Fe2As in P4/nmm; r2SCAN; atomisation energy per atom 4.10 eV atom⁻¹